Simulation summary

Crystal  System  Method  Remark  Result
Al/Ir-terminated IrAl(110) with one Ir atom 4.4 Å below the surface replaced by N  nitrogen relaxes away from the ideal site  rev-vdW-DF2  -  h_N above the clean-surface top atomic plane -3.51 angstrom; off-center displacement of N 1.25 angstrom; N–Al nearest-neighbour distance 1.97 angstrom; N–Ir nearest-neighbour distance 2.09 angstrom; atoms-in-molecules (AIM) charge of nitrogen -1.99 e; Δr_max (host atoms) 0.37 angstrom
N_Ti defect at a depth of 2.8 Å in Si/Ti-terminated C54-TiSi2(131)  axis convention a < b < c, N relaxes away from the substitutional site  rev-vdW-DF2  -  h_N above the clean-surface top atomic plane -2.46 angstrom; off-center displacement of N 1.47 angstrom; N–Si nearest-neighbour distance 1.77 angstrom; N–Ti nearest-neighbour distance 1.97 angstrom; atoms-in-molecules (AIM) charge of nitrogen -1.94 e; Δr_max (host atoms) 0.44 angstrom
Si-terminated TaSi2(10-12) with one Ta atom 1.2 Å below the surface replaced by N  nitrogen relaxes away from the ideal site  rev-vdW-DF2  -  h_N above the clean-surface top atomic plane -0.82 angstrom; off-center displacement of N 1.39 angstrom; N–Si nearest-neighbour distance 1.79 angstrom; atoms-in-molecules (AIM) charge of nitrogen -2.21 e; Δr_max (host atoms) 0.63 angstrom
substitutional N at a site 0.7 Å below the Ru(10-10) surface  nitrogen relaxes away from the ideal site  rev-vdW-DF2  metastable, as the impurity lies lower away from the site  h_N above the clean-surface top atomic plane 0.44 angstrom; off-center displacement of N 1.70 angstrom; N–Ru nearest-neighbour distance 1.95 angstrom; atoms-in-molecules (AIM) charge of nitrogen -0.84 e; Δr_max (host atoms) 0.27 angstrom
subsurface interstitial N under the ferromagnetic Co(0001) surface  N: 2.1 at./nm², strongest-binding site 2.15–4.3 Å deep  rev-vdW-DF2  -  h_N above the clean-surface top atomic plane -2.91 angstrom; N–Co nearest-neighbour distance 1.84 angstrom; atoms-in-molecules (AIM) charge of nitrogen -1.06 e; change in the slab's magnetic moment -1.6 μB
Si/Ti-terminated TiSi(210) with one Ti atom 5.1 Å below the surface replaced by N  axes b < c < a, N relaxes off the site  rev-vdW-DF2  -  h_N above the clean-surface top atomic plane -4.10 angstrom; off-center displacement of N 1.74 angstrom; N–Si nearest-neighbour distance 1.89 angstrom; N–Ti nearest-neighbour distance 2.03 angstrom; atoms-in-molecules (AIM) charge of nitrogen -1.89 e; Δr_max (host atoms) 0.32 angstrom
atomic N on the Al/Sc-terminated Al3Sc(111) surface  1.1 N atoms/nm², most stable site  rev-vdW-DF2  -  h_N above the clean-surface top atomic plane 0.73 angstrom; N–Al nearest-neighbour distance 1.83 angstrom; N–Sc nearest-neighbour distance 1.97 angstrom; atoms-in-molecules (AIM) charge of nitrogen -2.05 e
the transition state for diffusion of N into the Al-terminated RuAl(100) surface  1.4 N atoms/nm², between its most stable site on the surface and that up to 2.15 Å deep  rev-vdW-DF2  -  h_N above the clean-surface top atomic plane -0.12 angstrom; N–Al nearest-neighbour distance 1.83 angstrom; N–Ru nearest-neighbour distance 1.94 angstrom; atoms-in-molecules (AIM) charge of nitrogen -1.35 e
single N-for-Si substitution in the top atomic layer of the Si-terminated (112) facet of tetragonal-phase MoSi2  nitrogen relaxes away from the ideal site  rev-vdW-DF2  -  h_N above the clean-surface top atomic plane -0.31 angstrom; off-center displacement of N 1.45 angstrom; N–Si nearest-neighbour distance 1.84 angstrom; N–Mo nearest-neighbour distance 2.04 angstrom; atoms-in-molecules (AIM) charge of nitrogen -1.77 e; Δr_max (host atoms) 0.53 angstrom
substitutional N at a site 3.1 Å below the W(100) surface  nitrogen relaxes away from the ideal site  rev-vdW-DF2  -  h_N above the clean-surface top atomic plane -4.37 angstrom; off-center displacement of N 1.30 angstrom; N–W nearest-neighbour distance 2.05 angstrom; atoms-in-molecules (AIM) charge of nitrogen -1.38 e; Δr_max (host atoms) 0.19 angstrom
Si-terminated (112) slab of tetragonal WSi2 with N substituted at one Si site 2.5 Å below the surface  nitrogen relaxes away from the ideal site  rev-vdW-DF2  metastable, as a structure with a displaced host atom lies lower  h_N above the clean-surface top atomic plane -1.19 angstrom; off-center displacement of N 2.12 angstrom; N–Si nearest-neighbour distance 1.82 angstrom; N–W nearest-neighbour distance 2.15 angstrom; atoms-in-molecules (AIM) charge of nitrogen -2.05 e; Δr_max (host atoms) 0.92 angstrom
N* on Rh(111)  N areal density 1.8 nm⁻², minimum-energy site  rev-vdW-DF2  -  h_N above the clean-surface top atomic plane 1.08 angstrom; N–Rh nearest-neighbour distance 1.90 angstrom; atoms-in-molecules (AIM) charge of nitrogen -0.66 e